First-principles data

With G0W0@ωB97X-D3(BJ)//ωB97X-D3(BJ), we obtain for gaseous GaHI (name: hydridoiodogallium) (remark: not checked against measurements) a binding energy of occupied level 7 (counted from the highest, with levels of like energy grouped) of 15.0 eV, a binding energy of occupied level 8 (counted from the highest, with levels of like energy grouped) of 21.0 eV and a binding energy of occupied level 9 (counted from the highest, with levels of like energy grouped) of 27.0 eV.
Calculations on gaseous HfCpCl2 (name: dichloro(cyclopentadienyl)hafnium) with G0W0@ωB97X-D3(BJ)//ωB97X-D3(BJ) (remark: not checked against measurements) yield a binding energy of occupied level 7 (counted from the highest, with levels of like energy grouped) of 13.9 eV, a binding energy of occupied level 8 (counted from the highest, with levels of like energy grouped) of 14.3 eV, a binding energy of occupied level 9 (counted from the highest, with levels of like energy grouped) of 14.5 eV, a binding energy of occupied level 10 (counted from the highest, with levels of like energy grouped) of 18.3 eV, a binding energy of occupied level 11 (counted from the highest, with levels of like energy grouped) of 18.7 eV and a binding energy of occupied level 12 (counted from the highest, with levels of like energy grouped) of 23.3 eV.
Calculations on gaseous NbS2 (name: niobium disulfide) with G0W0@ωB97X-D3(BJ)//ωB97X-D3(BJ) (remark: not checked against measurements) yield a binding energy of occupied level 7 (counted from the highest, with levels of like energy grouped) of 11.0 eV, a binding energy of occupied level 8 (counted from the highest, with levels of like energy grouped) of 19.7 eV and a binding energy of occupied level 9 (counted from the highest, with levels of like energy grouped) of 19.9 eV.
Calculations on gaseous TiEt4 (name: tetraethyltitanium) with G0W0@ωB97X-D3(BJ)//ωB97X-D3(BJ) (remark: not checked against measurements) yield a binding energy of occupied level 7 (counted from the highest, with levels of like energy grouped) of 14.2 eV, a binding energy of occupied level 8 (counted from the highest, with levels of like energy grouped) of 14.5 eV, a binding energy of occupied level 9 (counted from the highest, with levels of like energy grouped) of 14.9 eV, a binding energy of occupied level 10 (counted from the highest, with levels of like energy grouped) of 15.2 eV, a binding energy of occupied level 11 (counted from the highest, with levels of like energy grouped) of 19.6 eV and a binding energy of occupied level 12 (counted from the highest, with levels of like energy grouped) of 23.5 eV.
With G0W0@ωB97X-D3(BJ)//ωB97X-D3(BJ), we obtain for gaseous CHF2OCH3 (name: difluoromethyl methyl ether) a binding energy of occupied level 7 (counted from the highest, with levels of like energy grouped) of 16.3 eV, a binding energy of occupied level 8 (counted from the highest, with levels of like energy grouped) of 16.7 eV, a binding energy of occupied level 9 (counted from the highest, with levels of like energy grouped) of 19.0 eV, a binding energy of occupied level 10 (counted from the highest, with levels of like energy grouped) of 19.3 eV and a binding energy of occupied level 11 (counted from the highest, with levels of like energy grouped) of 19.7 eV.